Calculated properties

compound  symmetry  case  theory  remark  result
orthorhombic NbTiS4  Cmmm, No. 65  -  PBEsol  -  density of states at the Fermi level 0.499 states/eV per atom
Au3PS3  R3c  -  PBE+D3  -  hole mass (harmonic mean over directions) 1.001 m_e
monoclinic Al2Ge2O7(001) surface  C2/c, No. 15  13.7 Å thin film  PBEsol  -  electron affinity 4.51 eV
tetragonal lead titanium oxide  I4/mcm, No. 140  -  PBE0  -  calculated band gap 3.52 eV
monoclinic AuNi(001) surface  C2/m, No. 12  12.9 Å thin film  PBEsol  -  net moment 0.23 μB/atom
gahnite (zinc aluminate)  -  neutral Al antisite on the Zn site, 28-atom host supercell, chemical potentials taken from the elemental phases  MACE-MPA-0 (machine-learned potential)  -  defect formation energy -2.32 eV
Sr2FeO4  -  (001) film, about 12 Å thick (on the ordered crystal's own axes), with Cd for the outermost Sr  PBE  -  work function 4.50 eV
tetragonal NiPtSi2  P4mm, No. 99  -  SevenNet-l3i5 (machine-learned potential)  doubtful: it relaxed to a cell whose proportions differ from the given one's by over 8%  energy of formation -0.50 eV/atom